Computed values

perovskite cell of 8 SrTiO3 units with 5 of its strontium atoms replaced by barium, single SQS, relaxed to zero stress by r2SCAN+rVV10 (remark: not checked against measurements) → energy relative to 0.375 perovskite SrTiO3 + 0.625 perovskite BaTiO3 17.3 meV per formula unit